Computed values

formula; symmetry; theory; mean hole mass [mₑ]
monoclinic AgAlTeS; Cc, no. 9; r2SCAN+rVV10, averaged at 300 K; 0.67
MgZn2NF3; P4/mmm; r2SCAN, averaged at 300 K, over all directions; 0.85
rhombohedral AlSi4C4N; R3m, no. 160; r2SCAN+rVV10, without spin-orbit coupling, averaged at 300 K, over all directions; 1.28
rhombohedral KYTe2; R-3m, no. 166; r2SCAN, without spin-orbit coupling, averaged at 300 K; 0.55